Computed values

## OH-terminated amorphous SiO$_2$ (4.1 OH nm⁻²), reaction O-H* + Ru(EtCp)(dmpd) → O-Ru(EtCp)* + Hdmpd (Ru(EtCp)(dmpd) = (2,4-dimethylpentadienyl)(ethylcyclopentadienyl)ruthenium) at a full inhibitor layer of (dimethylamino)trimethylsilane (bound by SiMe3(NMe2) + H* → SiC3H9* + C2H7N; 2.8 per nm²), 1.45 nm² surface unit cell, gas-phase pressure of 10 Pa
transition-state theory on rev-vdW-DF2//r2SCAN+rVV10 results
remark: not checked against measurements; from a constrained structure, not a true saddle; one patch of a glass that a learned potential made; the slab has a lower form; with estimated vibrations
Arrhenius parameter E$_a$ for the rate constant from the adsorbed state at 250 °C: 2.71 eV
log10 of the forward rate constant from the adsorbed state (s⁻¹) at 250 °C: -12.8
base-10 logarithm of the reverse rate coefficient in s⁻¹ at 250 °C: 9.2
base-10 logarithm of the reactive sticking coefficient, 250 °C: -28.2

## amorphous Si3N4 with 4.3 NH2 and 4.3 NH per nm², reaction N-H* + Ru(EtCp)2 → N-Ru(EtCp)* + EtCpH (Ru(EtCp)2 = bis(ethylcyclopentadienyl)ruthenium) at a full inhibitor layer of HCOOH (bound by HCOOH + NH2* → CHO2* + NH3; 4.3 per nm²), less one molecule per cell,, 1.16 nm² cell, gas at 10 Pa
transition-state theory on r2SCAN+rVV10 results
remark: not checked against measurements; an unconfirmed saddle; crowded by its periodic images; its edge-sharing tetrahedra may be unusually reactive; one patch of a glass that a learned potential made; the slab has a lower form; with estimated vibrations
Arrhenius parameter E$_a$ for the rate constant from the adsorbed state at 250 °C: 2.84 eV
log₁₀ of the Arrhenius prefactor for the surface reaction starting from the adsorbed state, in s⁻¹, at 250 °C: 12.9
log10 of the forward rate constant from the adsorbed state (s⁻¹) at 250 °C: -14.4